First-principles data

Compound; Space group; Functional; V/N [A^3/atom]
Hf2ZrS4Se2; Cm; r²SCAN+D3(BJ); 23.5